Calculated properties

## unsupported 6-cation-layer HfO2 (101) slab cleaved from the tetragonal P42/nmc phase, indexed on a 3.6 × 3.6 × 5.2 Å cell, bare, doped with 1 Al for Hf and 1 F for O per 45 Å² cell, dopants in the second cation layer
r²SCAN+rVV10 results
remark: not checked against measurements; the doped film is only metastable
solution energy (taking up corundum and HF and giving off monoclinic HfO2 and H2O): -0.156 eV per Al
vacuum-level step change ΔΔE_vac (doped minus undoped, dopant side minus opposite side): -0.60 eV